When the V_S^× defect in B1 barium sulfide (S-rich limit, 32-atom supercell) is calculated with PBEsol, the ΔEf is 4.4 eV.

When a neutral Te vacancy (next to 3 W) in TaWTe4 in P-6m2 (24-atom cell) is calculated with rev-vdW-DF2, the mean outward NN displacement Δr around the defect is -0.213 Å and the largest displacement magnitude among host-lattice atoms is 0.244 Å.

When the monoclinic ordered Sc0.8In0.2N (100) surface in C2/m, #12 (18.4 Å thin film) is calculated with HSEsol, the computed energy gap is 0.5 eV.

We ran r²SCAN on the cubic intermetallic TiCo2Mn (110) surface in Fm-3m, #225 (8.0 Å thin film) (remark: doubtful) and found that its magnetic moment is 1.1 μB per atom.